Calculated properties

A neutral Sb atom on Si's site in hydrogen-covered Si(001) with a (2×1) reconstruction (lateral cell size 2.36 nm²) was studied in RPBE//r2SCAN+rVV10 (remark: r2SCAN+rVV10 missed its lab check; a state is metallic, and so sensitive to the k-mesh), where its E<sub>seg</sub> from layer 9 to layer 6, negative if favourable equals 0 eV and its segregation energy from the ninth atomic layer to the top atomic layer, with that site's H gone to the gas as ½ H2 (negative if favourable) equals -1.41 eV.

Within HSE06-D3(BJ)//r2SCAN+rVV10, a neutral Pb atom on Si's site in bare Si(001)-(2×1) surface, biaxial strain −1.5% (lateral cell area of 2.29 nm²) (remark: r2SCAN+rVV10 missed its lab check) is found to have a segregation energy from layer 9 to layer 6, negative if favorable of -0.03 eV.